DFT results

tetragonal IrCu2Zn5 (I4/mmm) / r²SCAN / mean atomic volume: 13.0 Å³ per atom
Ti5PdZn2 (I4/mmm) / r²SCAN / ħω_p (intraband, unscreened): 3.12 eV / minimum unscreened plasma energy over polarizations: 0.91 eV / lowest plasmon frequency: 14.19 eV / localised surface plasmon Q factor (−ε1/ε2) for 633 nm light: 0.19 / solar absorptivity of the opaque material: 40 % / visible light transmission (VLT) through a 10 nm film: 28 %